Computed values

| Compound | Symmetry | Case | Theory | Remark | Result |
|---|---|---|---|---|---|
| gas-phase dissociation PPhCl2⁺ → PPhCl + Cl⁺ | - | - | ωB97M-V//ωB97X-D3(BJ) | not checked against measurements | energy change on dissociation at 0 K 7.67 eV |
| [TeCl₂(OH)₂(H₂O)] dissolved in water | - | distorted square-pyramidal geometry, singlet state | B3LYP-D4/C-PCM with no outer waters | - | highest harmonic frequency 3824 cm^-1 |
| adsorbed In cluster of size n = 3 on Si(111) whose top Si atoms each carry one H | - | non-reacted adsorption configuration | PBEsol | the same calculation in r2SCAN+rVV10 missed its lab check; rests on an intact structure that is metastable against reacting with the surface | energy of the heaped or upright form less the flat-lying form 0.36 eV |
| wurtzite gallium(III) nitride | - | Pt in an interstitial position, charge 0, atom: N with 4 Ga at 1.86 to 1.97 Å, 3.2 Å from the defect | r2SCAN ΔSCF | such values missed their lab check | N 1s core-level binding energy shift from the defect-free crystal 0.20 eV; initial-state component of the nitrogen 1s XPS chemical shift, referenced to the defect-free host 0.32 eV; final-state relaxation contribution to the N 1s BE shift from the perfect-lattice value -0.12 eV |
| amorphous gallium zinc oxide with an atomic Ga:Zn ratio of 1:1 | - | O atom (bonded to 2 Ga and 2 Zn; 2.91 Å from the defect) at interstitial H (charge -1; as a hydroxyl; nearest metals Zn at 2.3 Å, Ga at 2.3 Å, Ga at 2.5 Å, Ga at 3.2 Å and Zn at 3.3 Å) | r2SCAN | not checked against measurements; a learned potential made the glass; it may ionize in a larger cell; metals trap two of the electrons, and in HSE06 such forms are almost never as stable as charge +1; includes a lasting rearrangement of the glass; without the cell's charged background, about 0.2 eV higher per unit of positive charge; with the core hole its sign may differ | initial-state contribution to the O 1s binding energy shift from the average over O atoms in the defect-free film 0.18 eV; defect-induced initial-state shift in the O 1s binding energy of the same atom -0.20 eV |
| carbon | Fd3̄m | C self-interstitial next to the C self-interstitial, charge -1, spin 1/2, about C1 symmetry, nucleus: C with 3 C at 1.49 to 1.54 Å, with the most spin | HSE06 | - | ¹³C hyperfine A-tensor eigenvalue closest to zero 208 MHz; intermediate-magnitude principal value of the ¹³C hyperfine tensor 210 MHz; largest-magnitude principal component of the carbon-13 HFC tensor 321 MHz; core contribution to A_iso(¹³C) -40.9 MHz |
| In-Ga-Zn oxide (amorphous, 1:3:6 metal atomic ratio) | - | 42 Zn atoms, pristine structure from quench run 2 | r2SCAN with semicore states | such values missed their lab check; a learned potential made the glass | avg. ⁶⁷Zn QCC magnitude (C_Q, all sites) 22.5 MHz; magnitude of the ⁶⁷Zn quadrupole coupling constant C_Q averaged over the 28 atoms with 4 O nearest neighbors 23.0 MHz; magnitude of the ⁶⁷Zn quadrupole coupling constant C_Q averaged over the 12 atoms with 5 O nearest neighbors 16.1 MHz |
| the reaction 1/2 Ir(s) + N2O(g) → 1/2 IrO2(s) + N2(g) | - | - | r2SCAN+rVV10//rev-vdW-DF2 | not checked against measurements | electronic energy of reaction -1.90 eV; thermodynamic driving force as ΔG of reaction at 200 °C, each gas at 1 bar -1.83 eV; thermodynamic driving force as ΔG of reaction at 300 °C, each gas at 1 bar -1.81 eV; thermodynamic driving force as ΔG of reaction at 400 °C, each gas at 1 bar -1.79 eV |